{"formula": "clean (100) surface of silicon with p(2×2) ordering of buckled dimers", "case": "C atom (bonded to 2 H, and to 2 Si of the surface) of intact adsorbed CH2, coverage 0.85 per nm²", "xc": "r²SCAN+rVV10", "C-H bond distance [Å]": 1.09, "minimum C–Si bond distance to the substrate [Å]": 1.90, "longest C–Si bond length to the surface [Å]": 1.91, "z coordinate relative to the highest non-hydrogen atom of the slab without adsorbate [Å]": 1.1}
{"formula": "hydroxylated (-111) surface of monoclinic ZrO2 with 4.5 bridging OH groups per nm²", "case": "surface Zr atom (bonded to 7 O; 2.0 Å below the surface's top heavy atom; one of 6 alike)", "xc": "r²SCAN ΔSCF on r²SCAN+rVV10 geometries", "remark": "its lab check passed, but had no case like this; its calibration, in a metal, may not carry over; less sure for a transition metal in a compound", "Zr 3d5/2 binding energy (referenced to the vacuum level, calibrated to one measured line) [eV]": 186.24}